r2SCAN gives NbPt₂ [Fd3̄m, cubic] (remark: doubtful: two programs disagree under PBEsol) a bulk modulus B of 260 GPa.